First-principles data

CCSD(T)//ωB97X-D3(BJ) gives gaseous HfCl(OH)2 (name: chlorodihydroxohafnium) (remark: not checked against measurements) a vertical ionization energy of 7.11 eV, an adiabatic ionization energy of 6.91 eV, a vertical electron affinity of 0.72 eV, an adiabatic electron affinity of 0.86 eV and an anion vertical detachment energy of 1.38 eV.

detailed balance with unit sticking on optB88-vdW//rev-vdW-DF2 predicts that SiH3OC(CH3)(CHC(CH3)(O)) adsorbed on Mo(111) (remark: the same calculation in rev-vdW-DF2 missed its lab check on binding energies; a lower, chelated state may have been missed) has a log10 of the desorption rate constant in s⁻¹ (200 °C) of -20.1, a log10 of the desorption rate constant in s⁻¹ (300 °C) of -13.2 and a log10 of the desorption rate constant in s⁻¹ (400 °C) of -8.4.

r2SCAN gives Co on C's site in 4H-SiC [P63mc] (on the 2a site with 4 Si neighbours at a mean 1.89 Å) a distance from the Co atom to its nearest neighbour, C (charge +2) of 2.10 Å, a displacement of the Co atom from the lattice site (charge +2) of 1.37 Å, a distance from the Co atom to its nearest neighbour, Si (charge +1) of 2.06 Å, a displacement of the Co atom from the lattice site (charge +1) of 1.20 Å, a distance from the Co atom to its nearest neighbour, C (charge 0) of 2.07 Å and a displacement of the Co atom from the lattice site (charge 0) of 1.61 Å.

r²SCAN+rVV10 predicts that the tetragonal (P42/nmc) phase of Hf₀.₅Zr₀.₅O₂ doped with Gd on 6.25% of cation sites, with 1.56% of the O sites vacant for charge compensation (epitaxial constraint: polar phase (111), biaxial strain -1%, orientation of lowest energy for this phase, 1 SQS, Hf₁₅Zr₁₅Gd₂O₆₃) has a volume per cation site of 33.57 Å³ and a mean in-plane stress (positive if tensile) of -0.9 GPa.

r²SCAN + Landauer transport predicts that the (22-43)[1-100] symmetric tilt grain boundary in hcp Ru (remark: this method missed its lab check) has a specific resistance of 0.580 fΩ m², a mean electron reflection probability of 48.7 % and a Landauer conductance per area of 0.8387 ×10¹⁵ S/m².

LDA predicts that rutile TiO₂ with 2 Ti replaced by Al and 2 interstitial hydrogen in a supercell of 8 formula units (lowest-energy configuration found, relaxed to zero stress, space group P1, ideal rutile axes with a ≤ b, single domain at 0 K and constant strain) (remark: the same calculation in r2SCAN+rVV10 missed its lab check; undoped rutile TiO2 comes out much too soft) has a mean static permittivity of 57.5, a static permittivity along a of 42.7, a static permittivity along b of 54.0 and a static permittivity along c of 75.8.

HSE06 on r²SCAN+rVV10 geometries predicts that ZrO₂ (Pca2₁) (coherent (nucleation-free) switching via the tetragonal phase, (111) film, -1% biaxial strain) has a computed band gap (at the transition state) of 5.9 eV.

rev-vdW-DF2 gives the reaction 6 Al(C2H5)3(g) + 1/2 [ScBr3]2(g) → Al3Sc(s) + 3 Al(C2H5)2Br(g) + 6 C2H4(g) + 6 C2H6(g) (remark: this method missed its lab check, putting depositions too far uphill) an electronic reaction energy of 0.58 eV, a reaction free energy with each gas at 1 bar (200 °C) of -4.57 eV, a reaction free energy with each gas at 1 bar (300 °C) of -5.58 eV and a reaction free energy with each gas at 1 bar (400 °C) of -6.56 eV.

ωB97X-D3(BJ) gives gaseous ClCN⁻ (doublet, anion of: cyanogen chloride) a harmonic wavenumber (mode 1 of 3 in ascending order) of 82 cm-1, a harmonic wavenumber (mode 2 of 3 in ascending order) of 319 cm-1 and a harmonic wavenumber (mode 3 of 3 in ascending order) of 2207 cm-1.

RPBE-D3//r²SCAN+rVV10 gives GaMe3 adsorbed on fluorinated bixbyite In2O3(111), with 3.4 bridging F per nm² (0.56 intact molecules per nm²) (remark: not checked against measurements; at best metastable, as a reacted form is lower in r2SCAN+rVV10) an adsorption energy (negative if bound) of -0.78 eV.

PBEsol at r²SCAN's lattice gives interstitial hydrogen paired with a substitutional sulfur impurity in diamond cubic silicon (trigonal C_3v center, charge q = +1) a bond length H-Si (at the defect, 64-site cell, one k-point) of 1.555 Å and a mean distance from S to 3 Si neighbours (for the defect's S, 64-site cell, one k-point) of 2.331 Å.

rev-vdW-DF2 gives a 5-layer stack of WSe2 in AbA CaC AbA BcB CbC stacking (anion positions in capital letters, lowest atomic plane first) (remark: not checked against measurements) a valence band maximum relative to the vacuum above of -5.125 eV and a conduction band minimum relative to the vacuum above of -4.084 eV.

rev-vdW-DF2 predicts that MoO₂ on (110)-oriented tetragonal MoSi₂ with a mixed Mo/Si terminating layer has a shortest bond from adsorbate Mo to surface Si of 2.36 Å, a shortest bond from adsorbate Mo to surface Mo of 2.83 Å, a shortest bond from adsorbate O to surface Mo of 2.04 Å and a Mo-O bond length within the adsorbate of 1.88 Å.

optB88-vdW//r²SCAN+rVV10 gives the reaction O-H* + SiMe3Cl → O-SiMe3* + HCl (SiMe3Cl = chlorotrimethylsilane) on methylated amorphous SiO2 (a model of SiOCH), with 2.8 Si-CH3 and 1.4 OH per nm² (1.45 nm² cell) (remark: r2SCAN+rVV10 missed its lab check on barriers; one patch of a glass that a learned potential made; the slab may have a lower form) an activation barrier (from the adsorbed state) of 1.37 eV and a transition-state energy (relative to the separated reactants) of 0.58 eV.

HSE06 gives interstitial carbon in 3C-gallium phosphide a distance from the C atom to its nearest neighbour, P (charge +1) of 1.75 Å, a distance from the C atom to its nearest neighbour, P (charge 0) of 1.75 Å, a distance from the C atom to its nearest neighbour, P (charge -1) of 1.74 Å and a distance from the C atom to its nearest neighbour, P (charge -2) of 1.79 Å.

rev-vdW-DF2 gives TiF₄* dissociation into TiF₃* and F* on Si-terminated C54 TiSi₂(111) with 8.8 Si adatoms per nm² (cell cross-section 1.36 nm^2) (remark: DFT didn't follow the whole path; the saddle is mainly another motion than the bond's breaking) a Ti-F distance in the transition state (breaking bond) of 3.92 Å, a magnitude of the transition state's imaginary frequency (rigid slab) of 27 cm-1, a net Bader charge on the adsorbate in the transition state of -0.65 e and a zero-point correction to the forward barrier of -0.01 eV.

a collision-limit estimate on ωB97M-V//PBE0-D3(BJ) with Lindemann falloff predicts that the gas-phase reaction SiH3N(C(CH3)(NCH(CH3)2))(CH(CH3)2) → SiH3N(C(CH3)(NCH(CH3)2))(CHCH3) + CH3 (remark: not checked against measurements) has a log10 of an upper bound on the rate constant in s⁻¹ (300 °C, in 100 Pa of N2) of -9.6.

HSE06 gives a gallium monovacancy paired with indium on the gallium site in monoclinic gallium oxide (ground-state structure at each charge state q) (remark: not checked against measurements) a relaxation volume (charge -2, Fermi level at the valence band top) of 8.6 Å³ and a relaxation volume (charge -2, Fermi level at the conduction band bottom) of -6.2 Å³.

ωB97M-V/SMD//B3LYP-D4 gives the Si–Si bond-breaking reaction between H₃PO₄ and the silicon model molecule SiH₃-SiH₃ in H2O solution (reactants plus 3 explicit H2O, etchant conc. 1 M, direct non-adduct route) (remark: this method missed its lab check) an electronic energy of the reactant complex relative to the separated reactants of -20.5 kJ/mol, an electronic energy of the transition state relative to the separated reactants (Si-O forms, Si-Si breaks and 2 H transfers) of 83.5 kJ/mol and an electronic energy of the product complex relative to the separated reactants of -101.0 kJ/mol.

a collision-limit estimate on PBE0-D3(BJ) predicts that the gas-phase reaction SnHBr3 → SnHBr2 + Br (remark: not checked against measurements) has a log10 of an upper bound on the high-pressure rate constant in s⁻¹ (200 °C) of -16.0, a log10 of an upper bound on the high-pressure rate constant in s⁻¹ (300 °C) of -10.2 and a log10 of an upper bound on the high-pressure rate constant in s⁻¹ (400 °C) of -6.1.

ωB97M(2)//PBE0-D3(BJ) predicts that gaseous RuBr4 has an energy of the quintet relative to the singlet of 43.5 kJ/mol and an energy of the triplet relative to the singlet of 37.2 kJ/mol.

r²SCAN+rVV10 on rescaled rev-vdW-DF2 geometries gives substitutional O at the Al site 2.2 Å below the Al/Ir-terminated IrAl(110) surface (O displaced from the lattice site after relaxation) (remark: the same calculation in rev-vdW-DF2 missed its lab check on pure metals; metastable, as the impurity lies over 1 eV lower away from the site) a substitution energy (O taken from gaseous H2O minus H2, Al returned to solid Al) of 6.46 eV.

scalar-relativistic r²SCAN gives an isolated pair of neutral Si and S atoms (lowest electronic state found, classical scattering by the repulsive part of the potential, by centre-of-mass energy) (remark: not checked against measurements) a momentum-transfer cross section (at 100 eV) of 2.99 Å², a momentum-transfer cross section (at 300 eV) of 1.59 Å², a momentum-transfer cross section (at 1000 eV) of 0.724 Å² and a momentum-transfer cross section (at 3000 eV) of 0.297 Å².

HSE06 gives interstitial phosphorus in zincblende SiGe (ordered alloy, lowest-energy configuration along the migration path) (remark: a rival form or path lies close; not checked against measurements) a relaxation volume (charge +1, Fermi level at the valence band top) of 22.1 Å³ and a relaxation volume (charge +1, Fermi level at the conduction band bottom) of 19.3 Å³.

r²SCAN + Landauer transport gives the H-doped Σ3 (111)[11̄0] coherent twin grain boundary of fcc Cu (interstitial solute, N/A = 1.51 nm⁻²) (remark: this method missed its lab check on pure metals' clean boundaries; the solute hardly binds there; the solute's site lies off the boundary plane; may not be converged) a specific resistance added to the clean boundary's of 0.0279 fΩ m², a specific resistance of 0.0530 fΩ m², a mean electron reflection probability of 5.58 % and a Landauer conductance per area of 1.053 ×10¹⁵ S/m².

PBEsol on r²SCAN geometries predicts that a single Ni atom inserted into an amorphous SiN:H network with 20 at.% H (+1 charge state, average over supercells) (remark: not checked against measurements; the glass is a bond-switching model) has a barrier to migrate 10 Å from its lowest site of 1.56 eV.

r2SCAN gives an O atom (bonded to 1 In, 2 Ga and 1 Zn; 3.75 Å from the defect) at an O vacancy holding one H (charge -1; as H on metal; the missing O was bonded to 2 In and 1 Zn; nearest metals In at 2.0 Å, In at 2.1 Å, Zn at 2.7 Å, Zn at 3.5 Å and In at 3.6 Å) in low-density a-InGaZnO₄ (ρ = 5.53 g/cm³) (remark: not checked against measurements; a learned potential made the glass; it may ionize in a larger cell; metals trap two of the electrons, and in HSE06 such forms are almost never as stable as charge +1; without the cell's charged background, about 0.2 eV higher per unit of positive charge; with the core hole its sign may differ) an initial-state O 1s binding-energy shift (relative to its element's mean in the defect-free film) of 0.07 eV and an initial-state O 1s binding-energy shift (relative to the same atom without the defect) of 0.13 eV.

RPBE on rescaled r²SCAN geometries predicts that a free-standing 0.81 nm diameter [2-1-10] nanowire of osmium [P6₃/mmc] (10 atoms per unit cell, T = 300 K, transport along the wire axis) (remark: not checked against measurements; functionals differ widely on its moments; its moments gain little, and may vanish with more k-points) has a ballistic conductance (Fermi level shifted by -0.2 eV) of 8.44 G₀, a ballistic conductance (Fermi level shifted by -0.1 eV) of 8.90 G₀, a ballistic conductance (Fermi level shifted by +0.1 eV) of 11.0 G₀ and a ballistic conductance (Fermi level shifted by +0.2 eV) of 11.4 G₀.

LAK on r²SCAN geometries gives an In atom (bonded to 6 O; 3.95 Å from the defect) at an O vacancy holding one H (charge +1; as H on metal; the missing O was bonded to 1 In, 1 Ga and 1 Zn; nearest metals Zn at 1.7 Å, In at 2.1 Å, Ga at 2.5 Å, Ga at 3.0 Å and Zn at 3.6 Å) in amorphous 2:1:1 indium-gallium-zinc oxide (remark: such values missed their lab check, which had only other elements; a learned potential made the glass; includes a lasting rearrangement of the glass) a quadrupole coupling C_Q of ¹¹⁵In of -148 MHz.

binary-encounter-Bethe (BEB) theory on Hartree-Fock orbitals with an ωB97M-V threshold predicts that gaseous SiHFBrI (name: bromofluoroiodosilane) (remark: not checked against measurements) has a total electron-impact ionization cross section at 12 eV of 0.576 Å², a total electron-impact ionization cross section at 15 eV of 2.43 Å², a total electron-impact ionization cross section at 20 eV of 5.39 Å², a total electron-impact ionization cross section at 30 eV of 9.22 Å², a total electron-impact ionization cross section at 50 eV of 11.9 Å² and a total electron-impact ionization cross section at 70 eV of 12.2 Å².

TASK on r²SCAN geometries gives 3C-SiC (F-43m) with B on 6.25% of the C sites (3.0×10²¹ cm⁻³) (periodic array of neutral dopants, at the undoped r2SCAN lattice, no spin-orbit coupling) (remark: the same calculation in HSE06 missed its lab check) a computed change in the band gap (undoped host with as many holes in jellium) of 0.082 eV, an optical effective mass (undoped host with as many holes in jellium) of 0.704 m_e and a unscreened plasma energy (undoped host with as many holes in jellium) of 2.43 eV.

LAK ΔSCF on r²SCAN geometries gives an In atom (neighbours O at 2.05, 2.12 and 2.16 Å; H at 1.71 and 2.39 Å; nearest metal Zn at 2.99 Å; 1.71 Å from the defect) at an O vacancy holding two H (charge 0; as two H on metals; the missing O was bonded to 3 In and 1 Ga; nearest metals Ga at 1.9 Å, In at 2.3 Å, In at 2.3 Å, In at 2.4 Å and In at 3.5 Å) in amorphous 5:1:3 indium-gallium-zinc oxide (remark: not checked against measurements; a learned potential made the glass) a core-level In 3d binding-energy shift (relative to its element's mean in the defect-free film) of 0.28 eV.